First-principles data

1. an isolated pair of neutral Be and Na atoms, lowest electronic state found, classical scattering by the repulsive part of the potential, by centre-of-mass energy: scalar-relativistic LDA (remark: not checked against measurements) cross section for momentum transfer at an energy of 100 eV 1.33 Å², cross section for momentum transfer at an energy of 300 eV 0.650 Å², cross section for momentum transfer at an energy of 1000 eV 0.220 Å², cross section for momentum transfer at an energy of 3000 eV 0.0693 Å²
2. aluminum–cobalt neutral-atom pair in isolation, vs. Ecm, classical scattering on the repulsive part of V(r), lowest state found: scalar-relativistic MP2 (remark: not checked against measurements; less sure, as one determinant describes the pair poorly; far from CCSD(T), as second order isn't enough) cross section for momentum transfer at an energy of 100 eV 2.82 Å², cross section for momentum transfer at an energy of 300 eV 1.70 Å², cross section for momentum transfer at an energy of 1000 eV 0.812 Å², cross section for momentum transfer at an energy of 3000 eV 0.371 Å²
3. manganese–mercury neutral-atom pair in isolation, vs. Ecm, classical scattering on the repulsive part of V(r), lowest state found: scalar-relativistic MP2 (remark: not checked against measurements) cross section for momentum transfer at an energy of 100 eV 4.70 Å², cross section for momentum transfer at an energy of 300 eV 2.88 Å²
4. an isolated pair of neutral Sn and I atoms, lowest electronic state found, classical scattering by the repulsive part of the potential, by centre-of-mass energy: scalar-relativistic CCSD(T) (remark: not checked against measurements) cross section for momentum transfer at an energy of 100 eV 5.83 Å², cross section for momentum transfer at an energy of 300 eV 3.74 Å²
5. titanium–rubidium neutral-atom pair in isolation, vs. Ecm, classical scattering on the repulsive part of V(r), lowest state found: scalar-relativistic ωB97M-V (remark: not checked against measurements) cross section for momentum transfer at an energy of 100 eV 4.24 Å², cross section for momentum transfer at an energy of 300 eV 2.52 Å², cross section for momentum transfer at an energy of 1000 eV 1.27 Å², cross section for momentum transfer at an energy of 3000 eV 0.616 Å²
6. phosphorus–sulfur neutral-atom pair in isolation, vs. Ecm, classical scattering on the repulsive part of V(r), lowest state found: scalar-relativistic LDA (remark: not checked against measurements) cross section for momentum transfer at an energy of 100 eV 3.08 Å², cross section for momentum transfer at an energy of 300 eV 1.66 Å², cross section for momentum transfer at an energy of 1000 eV 0.744 Å², cross section for momentum transfer at an energy of 3000 eV 0.311 Å²
7. molybdenum–silver neutral-atom pair in isolation, vs. Ecm, classical scattering on the repulsive part of V(r), lowest state found: scalar-relativistic MP2 (remark: not checked against measurements; less sure, as one determinant describes the pair poorly) cross section for momentum transfer at an energy of 100 eV 4.83 Å², cross section for momentum transfer at an energy of 300 eV 3.11 Å², cross section for momentum transfer at an energy of 1000 eV 1.81 Å², cross section for momentum transfer at an energy of 3000 eV 0.983 Å²
8. aluminum–phosphorus neutral-atom pair in isolation, vs. Ecm, classical scattering on the repulsive part of V(r), lowest state found: scalar-relativistic LDA (remark: not checked against measurements) cross section for momentum transfer at an energy of 100 eV 2.68 Å², cross section for momentum transfer at an energy of 300 eV 1.44 Å², cross section for momentum transfer at an energy of 1000 eV 0.669 Å², cross section for momentum transfer at an energy of 3000 eV 0.265 Å²
9. magnesium–molybdenum neutral-atom pair in isolation, vs. Ecm, classical scattering on the repulsive part of V(r), lowest state found: scalar-relativistic CCSD(T) (remark: not checked against measurements; less sure, as one determinant describes the pair poorly) cross section for momentum transfer at an energy of 100 eV 3.68 Å², cross section for momentum transfer at an energy of 300 eV 2.08 Å², cross section for momentum transfer at an energy of 1000 eV 1.00 Å², cross section for momentum transfer at an energy of 3000 eV 0.475 Å²
10. an isolated pair of neutral Sr and Ta atoms, lowest electronic state found, classical scattering by the repulsive part of the potential, by centre-of-mass energy: scalar-relativistic MP2 (remark: not checked against measurements; less sure, as one determinant describes the pair poorly) cross section for momentum transfer at an energy of 100 eV 5.03 Å², cross section for momentum transfer at an energy of 300 eV 3.23 Å², cross section for momentum transfer at an energy of 1000 eV 1.83 Å²
11. tin–platinum neutral-atom pair in isolation, vs. Ecm, classical scattering on the repulsive part of V(r), lowest state found: scalar-relativistic CCSD(T) (remark: not checked against measurements) cross section for momentum transfer at an energy of 100 eV 5.68 Å², cross section for momentum transfer at an energy of 300 eV 3.77 Å²
12. an isolated pair of neutral Ca and V atoms, lowest electronic state found, classical scattering by the repulsive part of the potential, by centre-of-mass energy: scalar-relativistic ωB97M-V (remark: not checked against measurements) cross section for momentum transfer at an energy of 100 eV 3.25 Å², cross section for momentum transfer at an energy of 300 eV 1.88 Å², cross section for momentum transfer at an energy of 1000 eV 0.966 Å², cross section for momentum transfer at an energy of 3000 eV 0.450 Å²